First-principles data

Crystal & Space group & System & Theory & Remark & Result \\
\hline
O dangling bond (backed by three Hf) with added H near the interface of amorphous HfO2 on monolayer WS2 & - & 1.9 Å into the amorphous HfO2 from interface 1 & HISS & one site in one model; a lower structure may be missing; not checked against measurements & binding energy E_b referenced to an isolated H atom, positive for a bound state, with the defect charge unchanged at 0 5.16 eV; binding energy of H relative to the free atom (positive = bound), Fermi energy at the valence band edge of monolayer WS2 4.67 eV; E_bind (free H atom reference, >0 = bound), E_F at midgap of single-layer WS2 3.59 eV; H binding energy vs. the free atom, positive when bound, E_F at the 1L-WS2 CBM 2.52 eV \\
clean Ge(111)-(2×2) with adatoms & - & reaction Ga(CH3)3(g) → Ga(CH3)2* + CH3* (dissociative adsorption; Ga(CH3)2 goes to the Ge rest atom and CH3 to the Ge adatom) at an adatom and the nearest rest atom (bare Ge and bare Ge), 1.66 nm² cell & rev-vdW-DF2//r²SCAN+rVV10 & r2SCAN+rVV10 missed its lab check on barriers & E_a (relative to the adsorbed state) 0.39 eV; TS energy vs. separated reactants -0.29 eV; reverse activation energy 0.80 eV; overall energy barrier (largest rise from any state to a later one) 0.39 eV \\
Si–O bond cleavage in the low-k organosilicate cluster model Si(OSiH3)(CH3)2–OSiH3 by HF with H3PO4 in aqueous solution & - & 3 further explicit waters, etchant at 1 mol/L, its parts already together, associative path & PBE0-D3(BJ)/SMD//B3LYP-D4 & this method missed its lab check; in ωB97M-V/SMD it lies below a neighboring minimum, so is no barrier from that side & ΔG(TS2, Si–O cleavage + H transfer) vs. separated reactants at 25 °C 80.0 kJ mol⁻¹ \\
reaction Ru(hfac)2(CO)2(g) + 7/9 (CH3)3CNH2(g) → Ru(s) + 4 CF3CHO(g) + 13/9 CH3CCH(g) + 7/9 HCN(g) + 2 CO(g) & - & hfac: hexafluoroacetylacetonate & ωB97M-V with measured sublimation enthalpies & this method missed its lab check & enthalpy change of the reaction at 298 K 7.14 eV \\
cubic boron nitride & F-43m & N self-interstitial, net spin 1 μB at charge 0 and 0 μB at charge -1 & hybrid DFT (HSE06) & - & ΔQ (0/-1) 0.63 amu^½ Å; max. atomic displacement, 0/-1 0.06 Å \\
amorphous indium zinc oxide with an atomic In:Zn ratio of 1:5 & - & Zn atom (neighbours O at 1.87, 1.94, 1.95 and 2.41 Å; nearest metal Zn at 2.58 Å; 2.34 Å from the defect) at an O vacancy (charge +2; the missing O was bonded to 1 In and 3 Zn; nearest metals Zn at 2.2 Å, In at 2.3 Å, Zn at 2.3 Å, Zn at 2.5 Å and Zn at 3.3 Å) & HSE06 ΔSCF on r²SCAN geometries & not checked against measurements; a learned potential made the glass; without the cell's charged background, about 0.2 eV higher per unit of positive charge & XPS chemical shift ΔE_b of the Zn 2p level relative to its mean in the defect-free film 0.55 eV \\
PtAl2 & Fm-3m & Fe on Al's site & optB86b-vdW on r²SCAN geometries & not checked against measurements & heat of solution of iron (references: bulk Fe and bulk Al) 1.82 eV \\
surface reaction CH3OH* → CH2OH* + H* over Rh(111) in the presence of 1.3 adsorbed acac groups per nm² & - & 1.57 nm² cell, acac: acetylacetonate & r²SCAN+rVV10//rev-vdW-DF2 & the same calculation in rev-vdW-DF2 missed its lab check on clean surfaces' barriers; any barrier to entering the layer is left out; the slab's lower magnetic state isn't used & transition-state level on the energy profile, with the gas-phase reactant as zero -0.42 eV \\